First-principles data

DFT-HSE06 predicts that pyrochlore scandium digermanate (carriers: holes) has a least vertical distance from the holes' band to the next, near its edge, in HSE06 of 0.00 eV.
DFT-HSE06 predicts that diindium triselenide (In2Se3) (P63mc) (carriers: both) has a least vertical distance from the holes' band to the next, near its edge, in HSE06 of 0.16 eV, a contrast between the electrons' and the holes' directions in HSE06 of 33.0 and a mean mass of the heavier carrier in HSE06 of 0.79 mₑ.
DFT-HSE06 predicts that trimagnesium diarsenide (Mg3As2) (Fdd2) (carriers: both) has a least vertical distance from the holes' band to the next, near its edge, in HSE06 of 0.07 eV and a greater of the two carriers' density-of-states masses in HSE06 of 0.55 mₑ.
DFT-HSE06 gives CaCuO2 (Cmcm) (carriers: holes) (remark: without spin-orbit coupling) a least vertical distance from the holes' band to the next, near its edge, in HSE06 of 0.27 eV.